Calculations on Mg2Zn2TeSe3 (space group Fmm2) (-0.75% biaxial strain in the (001) plane) with HSE06@PBE yield a calculated smallest valence-to-conduction band gap at the same k-point of 2.389 eV.
Calculations on PtSn3S7Se (space group R3m) (uniaxial strain ∥ [0001]: +1%, transverse dimensions constant) with PW91 yield a calculated smallest valence-to-conduction band gap at the same k-point of 0.844 eV.